DFT results

| crystal | symmetry | theory | heat of formation [eV atom⁻¹] |
|---|---|---|---|
| BaMg3Ag | P63/mmc | DFT-r2SCAN | -0.06 |
| La6PdZn | I4/mmm | DFT-r2SCAN | -0.28 |